We ran r²SCAN on Cs2S2 [#71] and found that its ρ is 3.18 g cm⁻³, its signed distance to the hull of all other phases (positive above) is -55 meV/atom and its energy of cohesion is 2.94 eV atom⁻¹. Experiment gives it a density of 3.83 g/cm³.